Computed values

AuZn5 (space group P-62m), (0001) biaxial strain, ε = -0.5% / GGA-PBEsol / volume 14.2 Å³ per atom
Bi3SbTe6 (space group Cm) / r²SCAN+D3(BJ) / density 7.220 g/cm³ / mean distance to the nearest neighbour 3.062 Å / lattice constant a 21.47 Å / lattice constant b 4.345 Å / lattice constant c 7.519 Å / β of the conventional cell 96.70 °
BaSr2Bi2 (space group P-3m1), constrained to the BaSr2Sb2 lattice / HSE / computed smallest direct gap 1.104 eV
BaCaIrAgN (space group Imma), +0.5% biaxial strain in the (001) plane / BEEF-vdW / density of states within about 0.2 eV of the Fermi level 0.442 states/eV per atom / energy relative to the unstrained cell 0.635 meV/atom / mean in-plane stress, positive in tension 0.870 GPa
Ta2Nb2Mo3Pt (space group Pmmm) / GGA-PBEsol / longitudinal speed of sound in a polycrystal 5.306 km/s / transverse speed of sound in a polycrystal 2.677 km/s / elastic Debye temperature 352.3 K
ordered In0.5Ga0.5Sb (space group Cm) / r²SCAN / highest zone-centre vibration of the computed cell 214.2 cm⁻¹
GaAl2N3 (space group Imm2), at 9 GPa / r²SCAN / lattice constant a 3.080 Å / lattice constant b 9.239 Å / lattice constant c 4.351 Å / density 4.445 g/cm³ / mean distance to the nearest neighbour 1.871 Å / shortest distance from N to its first shell of neighbours 1.859 Å
MoB3 (molybdenum triboride) (space group R-3m), (0001) biaxial strain, ε = +2.4% / SCAN+rVV10 / density of states within about 0.2 eV of the Fermi level 0.108 states/eV per atom / energy relative to the unstrained cell 19.28 meV/atom / mean in-plane stress, positive in tension 13.77 GPa
Zn4SSe2Te (space group Pmm2) / HSE / volume 23.7 Å³ per atom
Zr6C2O (space group P-31m) / r²SCAN+SOC / computed band gap 0.00 eV
SnF4 (space group I-43m), at 6 GPa / HSE06+D3 / computed smallest direct gap 4.031 eV
ZrNi4Sn (space group F-43m), constrained to the ZrNi4Zn lattice / HSE / computed band gap 0.00 eV
Rb3AuI2 (space group I4/mmm) / PET-MAD-S 1.6 (machine-learned potential) / lowest optical phonon at the zone centre (negative if imaginary) 17.60 cm⁻¹
CuAgZn2 (space group Fm-3m) / PET-OMAD-S (machine-learned potential) / lowest optical phonon at the zone centre (negative if imaginary) 119.5 cm⁻¹
Hf2InN2 (space group P2/m) / HSE06+D3(BJ) / computed band gap 0.00 eV
InGa2As2P (space group Cm) / DD-r²SCANH+SOC / computed band gap 0.71 eV
CaNiC (space group P42/mmc), on the lattice of CaNiN / GGA-PBEsol (remark: without LO-TO splitting) / highest zone-center phonon frequency 929 cm⁻¹
Mg2PbSiSb4 (space group I-4) / r²SCAN / computed smallest direct gap 0.611 eV
Ru3Rh2Pt (space group P3m1) / r²SCAN / volume 13.9 Å³ per atom
ordered Mg0.25Cd0.75Te (space group R3m) / GGA-PBEsol / lowest optical phonon at the zone centre (negative if imaginary) 23.28 cm⁻¹ / mean lattice thermal conductivity at 300 K 4.572 W/(m K) / lattice thermal conductivity across the c axis at 300 K 4.974 W/(m K) / mean lattice thermal conductivity at 300 K with a single isotope of each element 4.656 W/(m K)
CuAl3As2Te2 (space group P-4m2) / r²SCAN (remark: doubtful) / mean electronic relative permittivity 8.532 / long-wavelength refractive index (mean over directions) 2.921
PbCd5Te5S (space group R3) / PET-OMAD-S (machine-learned potential) / elastic constant C44 10.05 GPa / highest zone-centre vibration of the computed cell 260.0 cm⁻¹ / energy of mixing from PbCd5S6 and PbCd5Te6 in the R3 structure 16.14 meV/atom / Poisson's ratio (Hill average) 0.389 / longitudinal speed of sound in a polycrystal 2.841 km/s / transverse speed of sound in a polycrystal 1.213 km/s
RbIrS2 (space group R-3m), constrained to the KIrS2 lattice / GGA-PBEsol (remark: without LO-TO splitting) / highest zone-center phonon frequency 355 cm⁻¹
BeCd2O3 (space group Imm2) / DD-RSH-CAM / computed smallest direct gap 2.847 eV
ScAlN2 (space group P4/mmm), +2.4% biaxial strain in the (001) plane / HSE / computed band gap 1.87 eV
AgTaCl6 (space group R-3) / PET-OMAD-S+D3(BJ) (machine-learned potential) / shear modulus (Hill average) 13.87 GPa / Young's modulus (Hill average) 35.77 GPa / elastic constant C11 46.42 GPa / elastic constant C12 17.21 GPa / elastic constant C13 18.92 GPa / elastic constant C33 52.49 GPa
Ta3Mo3Ge2Si (space group P-62m) / MS-PBEl / volume 15.5 Å³ per atom
Ni4InGe3 (space group Im-3m), constrained to the Ni4AlGe3 lattice / PET-OMat-S (machine-learned potential) (remark: without LO-TO splitting) / highest zone-center phonon frequency 277 cm⁻¹
3C-silicon carbide, +2.25% shear, axes [110] and [001] / PET-MAD-S 1.6 (machine-learned potential) / energy relative to the unstrained cell 3.807 meV/atom / shear stress 5.186 GPa
ordered In0.5Ga0.25Al0.25P (space group Cm), (100) biaxial strain, ε = -2.4% / M06 / computed smallest direct gap 2.318 eV
SrAuCuGe2 (space group I-4m2) / PET-OMat-S (machine-learned potential) / bulk modulus 65 GPa
InGa5P3As3 (space group P3m1) / PET-OMat-S (machine-learned potential) / elastic constant C44 32.54 GPa / Poisson's ratio (Hill average) 0.251 / Vickers hardness (empirical estimate) 5.702 GPa / longitudinal speed of sound in a polycrystal 4.942 km/s / transverse speed of sound in a polycrystal 2.849 km/s / elastic Debye temperature 330.1 K